AlN (wurtzite), Sc content 16.7% of cation sites, (0001) thin film under 0% biaxial strain, one quasirandom Al₄₀Sc₈N₄₈ supercell | r2SCAN+rVV10 (remark: not checked against measurements) | longitudinal bulk acoustic wave velocity along the c axis, open circuit 9.89 km s⁻¹
zinc-blende SiC, Ni_Si defect, M_tot = 1 μ_B at q = +1, M_tot = 2 μ_B at q = 0 | HISS (remark: this method missed its lab check) | (1+/0) CTL above the VBM 0.56 eV | (1+/0) CTL below the CBM 2.19 eV
Si₀.₅Ge₀.₅(100)-(2×1) with one H per dimer atom, etch step F2(g) → F (on a further Si) + F (on the site's own Si and its neighbour Ge), with the surface's Si-Ge (the named bond) parted (the first reaction of F2 near the Si-Ge dimer bond of (*Ge)(*GeH)(*Si)SiH), initial bond lengths at one Si site: Si–H 1.49 Å, Si–Si 2.36 Å, Si–Ge 2.40 and 2.45 Å, cell area 1.22 nm² | HSE06-D3(BJ)//r2SCAN+rVV10 (remark: not checked against measurements; one random arrangement of the alloy) | reaction energy ΔEr from the isolated reactants to the product -5.74 eV
a free-standing (001) film of 6 cation layers cut from polar orthorhombic (Pca21) Hf0.5Zr0.5O2, polar axis c, Hf and Zr in alternate planes, with 4 H2O taken up on each face and 1 × (H⁺ taken off on the positive face and H⁺ added on the negative face) per 26 Å² cell | r2SCAN+rVV10 (remark: not checked against measurements) | surface energy per unit area (mean of both faces, relative to the crystal and free H2O at 0 K) -1.07 J/m2 | ΔE vs. bulk m-phase (P21/c) and free H₂O at 0 K -255.4 meV per cation | parent bulk phase energy with the monoclinic (P21/c) bulk set to zero 39.3 meV per cation
gaseous BH2(tBu), name: (tert-butyl)borane | ωB97M-V//ωB97X-D3(BJ) | vertical ionization energy 10.34 eV
β-Si₃N₄, P_Si defect, charge 0, spin 1/2, about C1 symmetry, nucleus: Si with 4 N at 1.72 to 1.74 Å, 3.15 Å from the atom with the most spin | HSE06 hybrid DFT (remark: this charge is never the stable one; the isotropic part lacks core polarization) | weakest principal silicon-29 hyperfine coupling -121 MHz | intermediate-magnitude principal value of the ²⁹Si hyperfine tensor -122 MHz | ²⁹Si HF tensor principal value Aii (largest in magnitude) -146 MHz
(2×1)-reconstructed Si(100) with each dimer capped by one NH₂ and one H (NH₂ groups all on the same side of the row), reaction Si-H* + aniline → Si-NHPh* + H2, 1.18 nm² supercell | ωB97M-V//r2SCAN+rVV10 (remark: r2SCAN+rVV10 missed its lab check on barriers) | Ea from the adsorbed state 2.08 eV | ΔETS (vs. separated reactants) 1.40 eV
reaction Al(Me-amd)* → Al* + Me-amd* on Al-terminated θ-CuAl2(001), Me-amd: N,N'-dimethylacetamidinate | harmonic transition-state theory on optB88-vdW//rev-vdW-DF2 (remark: the same calculation in rev-vdW-DF2 missed its lab check on barriers) | log₁₀ of the forward rate constant kf (s⁻¹) at 200 °C 9.3 | log₁₀ of the forward rate constant kf (s⁻¹) at 300 °C 10.2 | log₁₀ of the forward rate constant kf (s⁻¹) at 400 °C 10.8 | log10(k_rev/s⁻¹) at 300 °C, per site at unit coverages 7.2
polar Pca2₁ ZrO₂ with cation-site fractions of 12.5% Y and 12.5% Ta, no applied stress, random alloy modelled by one Zr₂₄Y₄Ta₄O₆₄ SQS, single-domain, axis convention: 1 the longest axis, 3 parallel to P on the fluorite-referenced branch | DFT (PBEsol) (remark: not checked against measurements) | stiffness matrix element C44 78 GPa | stiffness matrix element C55 78 GPa | stiffness matrix element C66 114 GPa
N₂H₄* → NH₂NH* + H* on acac-precovered Rh(111) (1.3 acac/nm²), 1.57 nm² cell, acac: acetylacetonate | harmonic transition-state theory on rev-vdW-DF2 (remark: this method missed its lab check on clean surfaces' barriers; any barrier to entering the layer is left out) | base-10 logarithm of the reaction probability per incident gas molecule at 300 °C, if not blocked by the layer 0.0
amorphous In-Zn oxide (In:Zn = 1:5), Zn atom (bonded to 5 O; 3.76 Å from the defect) at an O vacancy (charge +2; the missing O was bonded to 4 Zn; nearest metals Zn at 1.9 Å, Zn at 2.0 Å, Zn at 2.1 Å, Zn at 2.5 Å and Zn at 2.9 Å) | r2SCAN meta-GGA (remark: such values missed their lab check; a learned potential made the glass) | ⁶⁷Zn C_Q 13.2 MHz | asymmetry ηQ of the quadrupole coupling tensor 0.59
clean GaN(11-20) surface, reaction Mg(C5H5)2(g) → MgC5H5* + C5H5* (dissociative adsorption; MgC5H5 goes to the Ga atom and C5H5 to the N atom) at two bonded surface atoms (bare Ga and bare N), 1.14 nm² surface cell | ωB97M-V//r2SCAN+rVV10 (remark: r2SCAN+rVV10 missed its lab check on barriers; a higher saddle may lie on the way; a lower path may exist; crowded by its periodic images; one fragment hasn't reached its own site; the saddle covers only a later part of the step; the saddle covers only part of the step) | activation energy relative to the initial point of the path 1.29 eV | relative energy of the transition state (zero = separated reactants) -0.40 eV | reverse activation energy 1.06 eV | Ea,overall (largest energy increase from any state to a later one) 1.29 eV